First-principles data

With GGA-PBEsol, we obtain for Sc₄PtPd₂Zn (R3̄m, #166) a lowest optical phonon at the zone centre (negative if imaginary) of 59.67 cm⁻¹.